DFT results

Within ωB97X-D3(BJ), the transition state of the gas-phase reaction HfCpCl3 + Si(OCH3)(OSiH3)3 → Hf(OSi(OSiH3)3)Cl3 + cyclo[CH(CH3)CHCHCHCH] (singlet path; second reactant: a molecular model of a methoxy group; surface modeled: silica) (remark: another of the model's groups binds in the highest saddle, which may lie too low) is found to have a distance between the Hf and C atoms of the bond being broken of 2.45 Å, a Mayer bond index of the breaking Hf···C bond of 0.70, a distance between the C and O atoms of the bond being broken of 1.97 Å, a Mayer bond index of the breaking C···O bond of 0.25, a Hf-O distance (forming bond) of 2.14 Å and a MBO(Hf···O) for the bond being formed of 0.54.
Within ωB97X-D3(BJ), the transition state of the gas-phase reaction HfCpCl3 + Si(OH)(NH2)3 → Hf(OSi(NH2)3)Cl3 + CpH (singlet path; second reactant: a molecular model of a silanol on nitride; surface modeled: silicon nitride) (remark: another of the model's groups binds in the highest saddle, which may lie too low) is found to have a distance between the Hf and C atoms of the bond being broken of 2.55 Å, a Mayer bond index of the breaking Hf···C bond of 0.69, a distance between the H and O atoms of the bond being broken of 1.26 Å, a Mayer bond index of the breaking H···O bond of 0.36, a Hf-O distance (forming bond) of 2.11 Å and a MBO(Hf···O) for the bond being formed of 0.66.
Within ωB97X-D3(BJ), the reactant complex of the gas-phase reaction HfCpCl3 + Si(OH)(CH3)(OSiH3)2 → Hf(OSi(CH3)(OSiH3)2)Cl3 + CpH (singlet; second reactant: a molecular model of a silanol beside a methyl; surface modeled: a low-k organosilicate) is found to have a scissile Hf–C bond distance of 2.46 Å, a Mayer bond order of the reaction's scissile Hf–C bond of 1.92, a scissile H–O bond distance of 0.97 Å, a Mayer bond order of the reaction's scissile H–O bond of 0.86, a Hf-O internuclear distance for the bond formed in going from reactants to products of 2.29 Å and a Hf-O Mayer bond order (bond formed by the reaction) of 0.39.
Within ωB97X-D3(BJ), the gas-phase reaction Hf(CH3)2Cp2 + Si(OH)(OSiH3)3 → Hf(OSi(OSiH3)3)(CH3)2Cp + CpH (second reactant: a molecular model of a lone silanol; surface modeled: silica) is found to have a reacting Hf-C bond length in reactant 1 of 2.50 Å, a Hf–C Mayer bond order in the first reactant (reacting bond) of 1.67, a Hirshfeld partial charge on the Hf atom of the first reactant of 0.53 e, a reacting H-O bond distance in reactant 2 of 0.96 Å and a Mayer bond order in reactant 2 of the H–O bond involved in the reaction of 0.93.